Calculated properties

Compound	Case	Method	Remark	Mean Si-Si bond length [angstrom]	Average Si–Ta bond length [angstrom]	Mean Ta-Ta bond length [angstrom]	Average Si–W bond length [angstrom]	Average Ta–W bond length [angstrom]	Mean W-W bond length [angstrom]
amorphous Ta40W35Si25	without spin, neighbours within 0.45 Å of the summed covalent radii	r²SCAN	a learned potential made the glass	2.51	2.73	3.17	2.65	3.04	2.90